r²SCAN+rVV10 predicts that Ta2CSb2 (R-3m) has a N(E) within ~0.2 eV of E_F of 0.422 states/eV per atom.
DFT-PBEsol predicts that the (001) surface of Fe8Sn (I4/mmm) (7.1 Å film) has a N(E) within ~0.2 eV of E_F of 1.017 states/eV per atom, a spin polarization P close to the Fermi level of -44.54 % and a largest single-site spin moment (m_max) of 2.777 μB.
hybrid DFT (HSE06) gives the (001) surface plane of orthorhombic intermetallic Sc2Pd2Ga (Immm, no. 71) (11.5 Å thick) a N(E) within ~0.2 eV of E_F of 0.454 states/eV per atom.
DFT (r2SCAN) predicts that the (0001) surface plane of hexagonal intermetallic TaRh3 (P6_3/mmc, no. 194) (4.4 Å thick) has a N(E) within ~0.2 eV of E_F of 1.027 states/eV per atom.
mBEEF predicts that the (11-20) surface plane of hexagonal GeNi3Si (P-6m2, no. 187) (7.6 Å thick) has a N(E) within ~0.2 eV of E_F of 0.508 states/eV per atom.
DFT-PBEsol gives the (110) surface plane of orthorhombic HfGe (hafnium germanide) (Cmcm, no. 63) (10.4 Å thick) a N(E) within ~0.2 eV of E_F of 0.659 states/eV per atom.
DFT (r2SCAN) gives the (101) surface plane of tetragonal intermetallic La2Rh2Pd (P4/mbm, no. 127) (5.1 Å thick) a N(E) within ~0.2 eV of E_F of 0.517 states/eV per atom.
optPBE-vdW gives a freestanding sheet of monoclinic Hf2Se5Te3Ti2 (Pm, no. 6) (1L) a N(E) within ~0.2 eV of E_F of 0.342 states/eV per atom.
GAM predicts that BaMg5Pt2 (Immm) has a N(E) within ~0.2 eV of E_F of 0.543 states/eV per atom.
HISS predicts that the (100) surface plane of tetragonal intermetallic ScRuPtSn (I-4m2, no. 119) (10.7 Å thick) has a N(E) within ~0.2 eV of E_F of 0.353 states/eV per atom.
r²SCAN+D3(BJ)-ATM predicts that the (10-10) surface plane of rhombohedral intermetallic Sc4Ag2InAl (R-3m, no. 166) (7.0 Å thick) has a N(E) within ~0.2 eV of E_F of 0.892 states/eV per atom.
DFT (r2SCAN) gives the (11-20) surface of Ca4Se3 (R-3m) (10.3 Å film) (remark: doubtful) a N(E) within ~0.2 eV of E_F of 0.284 states/eV per atom.
DFT-PBEsol predicts that the (10-10) surface plane of hexagonal Sc6FeSe2 (scandium iron selenide) (P-62m, no. 189) (19.0 Å thick) has a N(E) within ~0.2 eV of E_F of 1.058 states/eV per atom.
BEEF-vdW predicts that ZrSi2-type Ge2Hf has a N(E) within ~0.2 eV of E_F of 0.293 states/eV per atom.
DFT (LDA) gives monoclinic Ca3Ga2Ge4 (calcium gallium germanide) (C2/m, no. 12) a N(E) within ~0.2 eV of E_F of 0.177 states/eV per atom.
hybrid DFT (HSE06) gives a (010) film of Ru2Si (about 8 Å thick) a N(E) within ~0.2 eV of E_F of 0.344 states/eV per atom.